DFT results

Au3In3Sn (R-3), (0001)-oriented surface, 11.3 Å slab / PBEsol / calculated electronic band gap: 0.00 eV
W2RuIr4Cu (P3m1), (11-20)-oriented surface, 4.1 Å slab / BLYP / calculated electronic band gap: 0.00 eV
TlSbP2S6 (P2_1), Se on the S site (Se_S) (site 4 of 6), 1 of 24 replaced / PET-OMat-S (machine-learned potential) / substitutional energy: 0.25 eV
HfTa2Pt2S10 (P-1), neutral Pt interstitial, 30-atom cell / r2SCAN+D3(BJ) / greatest distance moved by any host atom: 0.318 Å
Co8Ga (I4/mmm), (001)-oriented surface, 5.2 Å slab / r2SCAN / magnetic moment per atom: 1.64 Bohr magnetons per atom
MgPdAu6 (I4/mmm) / PET-OMAD-S (machine-learned potential) / bulk modulus B0: 150 GPa
Ta4Mo (I4/mmm), (101)-oriented surface, 9.5 Å slab / EAM (force field) / E_surf: 2.51 J m-2
Sc2Te3 (C2/c), (010)-oriented surface, 6.1 Å slab / HSE06 / calculated minimum direct band gap: 1.685 eV
NiAuSnSb (P3m1) / PBEsol / DOS within ~0.4 eV of EF: 0.447 states/eV per atom
Ti3Pd2 (P4/mmm) / HSE06 / DOS within ~0.2 eV of EF: 0.667 states/eV per atom / DOS spin polarization near EF: 0.86 % / maximum local spin moment: 0.981 μ_B
BaAgP (P6_3/mmc), (11-20)-oriented surface, 6.6 Å slab / r2SCAN / ionization energy: 3.58 eV
NaCdAs (Pnma), Sn substituting for As, 6.25% Sn / r2SCAN / mean dopant–neighbour distance over the 9 closest atoms: 3.050 Å / volumetric strain based on volume per atom: 1.025 %
M'-type YTaO4, Pb on the Ta site (Pb_Ta), 1 of 4 replaced / r2SCAN / length of lattice vector a: 5.166 Å / b: 5.464 Å / lattice parameter c: 5.337 Å / mean dopant–neighbour distance over the 6 closest atoms: 2.188 Å / volumetric strain based on volume per atom: 1.891 %
Bi2In2Sb2Te9, Sn on the Bi site (Sn_Bi) in a sheet, 1 of 4 replaced / HSE06 / vacuum work function: 5.06 eV
yavapaiite-type SrGeP2O8 (C2/m) / r2SCAN / length of lattice vector a: 7.851 Å / b: 5.091 Å / lattice parameter c: 7.349 Å
TiTa2Nb2 (C2/m), (100)-oriented surface, 20.0 Å slab / r2SCAN / DOS within ~0.2 eV of EF: 1.355 states/eV per atom
ZrNi6Ge6 (P-31m), neutral Ge vacancy defect (Vac_Ge) (site 2 of 3), 39-site supercell / BEEF-vdW / DOS within ~0.4 eV of EF: 0.688 states/eV per atom
NaCl-type RaO / HSE06 / E_f: -2.35 eV atom⁻¹
CaCrMnP2 (I-4m2) / MS-B86bl / DOS within ~0.4 eV of EF: 0.447 states/eV per atom / DOS spin polarization near EF: -5.02 % / maximum local spin moment: 1.817 μ_B
CuSbSe (P2_13), As on the Sb site (As_Sb), 1 of 8 replaced / PBEsol+DMFT / maximum PM-phase persistent d-shell moment: 0.012 μ_B / largest instantaneous d-electron local moment: 0.418 μ_B
AgZnInTe3 (Cm), (010)-oriented surface, 8.9 Å slab / r2SCAN / ionization energy: 5.33 eV
YNiAl2 (Cmmm) / r2SCAN / length of lattice vector a: 4.177 Å / b: 17.62 Å / lattice parameter c: 3.995 Å / D_calc: 4.553 g/cm^3 / mean nearest-neighbour distance: 2.565 Å / shortest interatomic contact: 2.359 Å
Ga3Al5N7As (Cm), neutral Li interstitial (Li_i), 32-atom cell, chemical potentials of the pure elements / HSE06 (remark: doubtful: it includes the strain energy of another functional's geometry) / formation enthalpy: 1.95 eV
Sc3SeS2 (Immm), (001)-oriented surface, 11.1 Å slab / MS-B86bl / DOS within ~0.2 eV of EF: 0.517 states/eV per atom